* Al8 Nd3 O48 Sr13 Ta8 [I-4], neutral Va_{O}: DFT (r2SCAN) (remark: 4f moments left out) total magnetic moment difference (cell with one vacancy minus perfect cell) -0.07 μ_B
* Mo6 N2 Pt1 Ru3 [R32], neutral Va_{N}: DFT (r2SCAN) total magnetic moment difference (cell with one vacancy minus perfect cell) 0.00 μ_B
* Al1 Te1 [P-3m1], neutral Va_{Al}: r2SCAN+rVV10 total magnetic moment difference (cell with one vacancy minus perfect cell) 0.00 μ_B
* Mg6Zn11As2Te14 [Fmm2], neutral Zn vacancy: DFT (r2SCAN) total magnetic moment difference (cell with one vacancy minus perfect cell) 0.00 μ_B
* Lu4Cu3Ag [Im-3m], neutral Cu vacancy: DFT (r2SCAN) total magnetic moment difference (cell with one vacancy minus perfect cell) 0.00 μ_B
* wurtz-kesterite Cu2ZnSiS4, neutral Va_{S}: DFT (r2SCAN) total magnetic moment difference (cell with one vacancy minus perfect cell) 0.00 μ_B
* Ag1 Cu1 Rb1 S4 Ta1 [Ama2], neutral Va_{Ag}: DFT (r2SCAN) total magnetic moment difference (cell with one vacancy minus perfect cell) 0.00 μ_B
* ordered Cd0.5Zn0.5MnTe2 [I-42m], neutral Va_{Te}: r2SCAN+rVV10 total magnetic moment difference (cell with one vacancy minus perfect cell) 0.00 μ_B
* Ni3 O8 Zn2 [C2/m], neutral Va_{O}: r2SCAN+U total magnetic moment difference (cell with one vacancy minus perfect cell) 0.00 μ_B
* post-perovskite MgGeO3, neutral Va_{O}: DFT (r2SCAN) total magnetic moment difference (cell with one vacancy minus perfect cell) 0.00 μ_B
* RuTaO5 [Cc], neutral O vacancy: DFT (r2SCAN) total magnetic moment difference (cell with one vacancy minus perfect cell) 2 μ_B
* Li31 N31 Zr16 [P3m1], neutral Va_{N}: DFT (r2SCAN) total magnetic moment difference (cell with one vacancy minus perfect cell) 1 μ_B
* Bi2 Hg1 Sn1 [Pmmn], neutral Va_{Hg}: r2SCAN+rVV10 total magnetic moment difference (cell with one vacancy minus perfect cell) 0.00 μ_B
* N3 Y1 Zr2 [I4/mmm], neutral Va_{N}: DFT (r2SCAN) total magnetic moment difference (cell with one vacancy minus perfect cell) 0.00 μ_B
* Hf6 N9 Na2 Tl1 [P-31m], neutral Va_{N}: DFT-PBEsol total magnetic moment difference (cell with one vacancy minus perfect cell) 0.00 μ_B
* As3 Ga4 N1 [P-43m], neutral Va_{N}: DFT (r2SCAN) total magnetic moment difference (cell with one vacancy minus perfect cell) 0.00 μ_B
* O7 Tl4 V2 [P-3m1], neutral Va_{V}: DFT (r2SCAN) total magnetic moment difference (cell with one vacancy minus perfect cell) 1 μ_B
* ordered Sc0.5Al0.5ZrN [P63/mmc], neutral Va_{N}: DFT (r2SCAN) total magnetic moment difference (cell with one vacancy minus perfect cell) 0.00 μ_B
* B1 Mg2 Pd6 [Fm-3m], neutral Va_{Mg}: DFT (r2SCAN) total magnetic moment difference (cell with one vacancy minus perfect cell) 0.00 μ_B
* Th7ZrN8H8 [F-43m], neutral N vacancy: DFT (r2SCAN) total magnetic moment difference (cell with one vacancy minus perfect cell) 1 μ_B
* Hf1 Li2 Mg1 N4 Zr1 [P21/m], neutral Va_{N}: DFT (r2SCAN) total magnetic moment difference (cell with one vacancy minus perfect cell) 0.00 μ_B
* Ni1 Pt3 Ta2 [Pmm2], neutral Va_{Ni}: DFT (r2SCAN) total magnetic moment difference (cell with one vacancy minus perfect cell) 0.00 μ_B
* gadolinium gallium garnet (Gd3Ga5O12), neutral Va_{Ga}: DFT (r2SCAN) total magnetic moment difference (cell with one vacancy minus perfect cell) 1 μ_B
* Al8 Cu9 Rh1 [P-3m1], neutral Va_{Cu}: DFT (r2SCAN) total magnetic moment difference (cell with one vacancy minus perfect cell) 0.00 μ_B